First-principles data

Q: What does PBEsol+DMFT give for double perovskite La<sub>2</sub>CoPtO<sub>6</sub>?
A: The long-time d-shell moment in the paramagnet (maximum over sites) is 2.783 Bohr magnetons and the highest instantaneous on-site magnetic moment of the d electrons is 2.830 Bohr magnetons.

Q: What does PET-OMat-S (machine-learned potential) give for phosphorus incorporated on the sulfur sublattice (site 3 of 5) in monoclinic Mg<sub>3</sub>Cd<sub>3</sub>S<sub>5</sub>Te (space group Cm) (1 out of 15)?
A: The ΔE<sub>sub</sub> is 1.66 eV.